When the reaction cyclo[C(CHC)CHCHCHCH]* → CHCHCHC(CH)CHC* on Ru(0001) is calculated with rev-vdW-DF2 (remark: this method missed its lab check), the activation barrier from the adsorbed reactant is 0.95 eV.